## Hf3TeSe5 in P31m
r²SCAN+D3(BJ) results
volume: 26.4 Å³ per atom

## wurtzite BeO in P63mc, +1% uniaxial strain along [1-100]
LDA results
calculated band gap: 7.58 eV
observed: unstrained BeO (P63mc): band gap = 10.6 eV